Computed values

formula, space group, theory, remark, result
Ru₂SiGe, "P2₁, #4", HSE, -, theoretical density 9.345 g/cm3; mean nearest-neighbour distance 2.398 angstrom; mean nearest-neighbour (NN) distance of silicon for a coordination number of 13 2.737 angstrom; mean nearest-neighbour (NN) distance of germanium for a coordination number of 13 2.747 angstrom
Hf2Al5Ga, C222, r²SCAN, -, theoretical density 6.904 g/cm3; mean nearest-neighbour distance 2.760 angstrom; length of lattice vector a 5.534 angstrom; lattice constant b 8.835 angstrom; c 5.526 angstrom; mean nearest-neighbour (NN) distance of gallium for a coordination number of 12 2.889 angstrom
SrPbCrReO₆, "F-43m, #216", GGA-PBEsol, doubtful, theoretical density 8.820 g/cm3; mean nearest-neighbour distance 2.105 angstrom; length of lattice vector a 7.795 angstrom; mean nearest-neighbour (NN) distance of strontium for a coordination number of 12 2.756 angstrom; mean nearest-neighbour (NN) distance of lead for a coordination number of 12 2.756 angstrom
Y₂AlFeI₂, "Cm, #8", rev-vdW-DF2, -, theoretical density 5.140 g/cm3; mean nearest-neighbour distance 2.841 angstrom; mean nearest-neighbour (NN) distance of aluminum for a coordination number of 3 2.366 angstrom; mean nearest-neighbour (NN) distance of iron for a coordination number of 3 2.366 angstrom
Hf₂TiS₃Se₃, "R3, #146", HSE06+D3, -, theoretical density 5.927 g/cm3; mean nearest-neighbour distance 2.497 angstrom; length of lattice vector a 6.243 angstrom; c 18.37 angstrom; mean nearest-neighbour (NN) distance of hafnium for a coordination number of 6 2.584 angstrom
MgCd₅La₈Ge₂, "I4/mmm, #139", r²SCAN, -, theoretical density 6.500 g/cm3; mean nearest-neighbour distance 3.286 angstrom; length of lattice vector a 5.591 angstrom; c 30.12 angstrom; mean nearest-neighbour (NN) distance of magnesium for a coordination number of 8 3.424 angstrom; mean nearest-neighbour (NN) distance of cadmium for a coordination number of 8 3.436 angstrom
Sc₈CoAu₅Cu₂, "I4/mmm, #139", GGA-PBEsol, -, theoretical density 8.903 g/cm3; mean nearest-neighbour distance 2.812 angstrom; length of lattice vector a 4.640 angstrom; c 26.52 angstrom; mean nearest-neighbour (NN) distance of gold for a coordination number of 8 2.879 angstrom; mean nearest-neighbour (NN) distance of cobalt for a coordination number of 8 2.810 angstrom
LaScI₂Br₂, "Pm, #6", r2SCAN+D3(BJ), -, theoretical density 4.908 g/cm3; mean nearest-neighbour distance 2.866 angstrom; mean nearest-neighbour (NN) distance of scandium for a coordination number of 6 2.871 angstrom; mean nearest-neighbour (NN) distance of lanthanum for a coordination number of 6 3.128 angstrom
ZnHg₄SeTe₄, "P1, #1", r²SCAN, -, theoretical density 7.392 g/cm3; mean nearest-neighbour distance 2.670 angstrom; length of lattice vector a 6.408 angstrom; lattice constant b 7.814 angstrom; c 7.836 angstrom; mean nearest-neighbour (NN) distance of zinc for a coordination number of 4 2.612 angstrom
CoRu3Cu3, Imm2, r²SCAN, -, theoretical density 10.37 g/cm3; mean nearest-neighbour distance 2.556 angstrom; length of lattice vector a 2.658 angstrom; lattice constant b 3.662 angstrom; c 18.18 angstrom; mean nearest-neighbour (NN) distance of ruthenium for a coordination number of 12 2.622 angstrom
La₄Pt₆ZnHgSn₈, "I-42m, #121", r²SCAN, -, theoretical density 10.56 g/cm3; mean nearest-neighbour distance 2.814 angstrom; length of lattice vector a 6.499 angstrom; c 21.90 angstrom; mean nearest-neighbour (NN) distance of zinc for a coordination number of 4 2.665 angstrom; mean nearest-neighbour (NN) distance of mercury for a coordination number of 4 2.814 angstrom
Zr₃GaSe, "Cmcm, #63", r²SCAN, -, theoretical density 6.622 g/cm3; mean nearest-neighbour distance 2.647 angstrom; length of lattice vector a 3.548 angstrom; lattice constant b 12.66 angstrom; c 9.430 angstrom; mean nearest-neighbour (NN) distance of gallium for a coordination number of 10 3.022 angstrom
CaMgFe6O10, Amm2, r²SCAN, -, theoretical density 5.045 g/cm3; mean nearest-neighbour distance 2.014 angstrom; length of lattice vector a 12.64 angstrom; lattice constant b 2.959 angstrom; c 9.846 angstrom; mean nearest-neighbour (NN) distance of calcium for a coordination number of 6 2.333 angstrom
Pb2Hf5ZrO14, Pm, r²SCAN, -, "theoretical density 8.475 g/cm3; mean nearest-neighbour distance 2.034 angstrom; length of lattice vector a 6.994 angstrom; lattice constant b 3.980 angstrom; c 11.52 angstrom; ∠(a, c) of the conventional cell 97.62 deg"
Ag₂In₂GaSn₃, "C222, #21", r²SCAN, -, theoretical density 7.759 g/cm3; mean nearest-neighbour distance 3.088 angstrom; mean nearest-neighbour (NN) distance of indium for a coordination number of 12 3.211 angstrom; mean nearest-neighbour (NN) distance of gallium for a coordination number of 12 3.181 angstrom
Li₈TeS₃, "Pm-3m, #221", GGA-PBEsol, -, theoretical density 2.301 g/cm3; mean nearest-neighbour distance 2.516 angstrom; length of lattice vector a 5.863 angstrom; mean nearest-neighbour (NN) distance of sulfur for a coordination number of 8 2.503 angstrom; mean nearest-neighbour (NN) distance of tellurium for a coordination number of 8 2.653 angstrom